Li₃Sr₂C₆O₆N₆F (P6₃/m) (at 300 K) was studied in DFT-r2SCAN, where its lattice thermal conductivity along the a axis equals 2.2 W/m-K, its κL,b equals 2.2 W/m-K and its c-axis lattice thermal conductivity equals 1.9 W/m-K. Within r2SCAN+U, AgCoRhF₆ (P312) (at 600 K) is found to have a lattice thermal conductivity along the a axis of 1.3 W/m-K, a κL,b of 1.3 W/m-K and a c-axis lattice thermal conductivity of 0.62 W/m-K. Within r2SCAN+rVV10, Cu₂MnGaTe₄ (I4̄2m) is found to have a Cu-projected mean phonon frequency of 134 cm^-1, a Mn-projected mean phonon frequency of 166 cm^-1, a Ga-projected mean phonon frequency of 156 cm^-1 and a Te-projected mean phonon frequency of 112 cm^-1. Within r2SCAN+rVV10 and r2SCAN, Ba₃SeS₂ (P3̄m1) is found to have a frequency of the strongest IR mode of 154 cm^-1, a band strength A of the most intense IR absorption of 961 km/mol, a sum of IR intensities of 1878 km/mol and a highest polar longitudinal optical phonon frequency of 247 cm^-1. Within DFT-r2SCAN, La₂ScVS₆ (P2₁/c) (at 600 K) is found to have a single-grain lattice thermal conductivity κl (a axis, 100 nm grain) of 0.99 W/m-K, a lattice thermal conductivity κL of an individual 100 nm crystallite along the b axis of 1.2 W/m-K and a lattice thermal conductivity along the c axis within a single 100 nm grain of 1.4 W/m-K. Holes in KCaBe2(BO3)2F (P-31c) was studied in r2SCAN+SOC, where its Seebeck coefficient at 300 K and a carrier concentration of 1e+18 cm⁻³ equals 758 uV/K, its Seebeck coefficient at 300 K and a carrier concentration of 1e+19 cm⁻³ equals 560 uV/K, its Seebeck coefficient at 300 K and a carrier concentration of 1e+20 cm⁻³ equals 361 uV/K and its Seebeck coefficient at 300 K and a carrier concentration of 1e+21 cm⁻³ equals 161 uV/K. Electrons in V2MoO8 (C2/m) was studied in HSE06+SOC, where its Seebeck coefficient at 300 K and a carrier concentration of 1e+18 cm⁻³ equals -416 uV/K, its Seebeck coefficient at 300 K and a carrier concentration of 1e+19 cm⁻³ equals -218 uV/K and its Seebeck coefficient at 300 K and a carrier concentration of 1e+20 cm⁻³ equals -49 uV/K. Within DFT-r2SCAN, PbO₂ (I4₁/amd) (at 300 K) is found to have a median phonon group velocity (heat-carrying modes, κ_max direction) of 1.7 km s⁻¹ and a median lifetime of the phonons responsible for heat conduction along the easiest heat-flow direction of 5.2 ps. zircon-type ScAsO₄ (I4₁/amd) (at 600 K) was studied in DFT-r2SCAN, where its phonon frequency at which cumulative κ_lat reaches 50% of the total equals 100 cm^-1 and its phonon frequency at which cumulative κ_lat reaches 90% of the total equals 288 cm^-1. BaSe₃ (P4̄2₁m) was studied in r2SCAN+SOC (remark: The undoped crystal's own electrons and holes change the coefficient by 10 μV/K or more up to 10¹⁸ per cm³ at 900 K, and the second set's often at heavier doping and lower temperature too. Those values hang on the gap, and on giving electrons and holes the same relaxation time. r2SCAN usually makes a gap too narrow. HSE06 gives these bands a gap of 1.85 eV), where its Seebeck coefficient at zero doping and 900 K with 1/τ(E) ∝ DOS(E) equals -663 uV/K. Ba₂Sb₂O₂Se₃ (C2/m) was studied in r2SCAN+SOC (remark: The undoped crystal's own electrons and holes change the coefficient by 10 μV/K or more up to 10¹⁸ per cm³ at 900 K, and the second set's often at heavier doping and lower temperature too. Those values hang on the gap, and on giving electrons and holes the same relaxation time. r2SCAN usually makes a gap too narrow. HSE06 gives these bands a gap of 1.39 eV), where its intrinsic carrier concentration ni at T = 600 K equals 2e+15 per cm³ and its intrinsic carrier concentration ni at T = 900 K equals 1.4e+17 per cm³. Within r2SCAN+SOC, electron carriers in Be₂Sn₂AsP₃ (C2) (remark: The undoped crystal's own electrons and holes change the coefficient by 10 μV/K or more up to 10¹⁸ per cm³ at 900 K, and the second set's often at heavier doping and lower temperature too. Those values hang on the gap, and on giving electrons and holes the same relaxation time. r2SCAN usually makes a gap too narrow. HSE06 gives these bands a gap of 1.44 eV) is found to have a Seebeck coefficient at 600 K and a carrier concentration of 1e+18 cm⁻³ of -553 uV/K, a Seebeck coefficient at 600 K and a carrier concentration of 1e+19 cm⁻³ of -356 uV/K, a Seebeck coefficient at 600 K and a carrier concentration of 1e+20 cm⁻³ of -176 uV/K and a Seebeck coefficient at 600 K and a carrier concentration of 1e+21 cm⁻³ of -78 uV/K.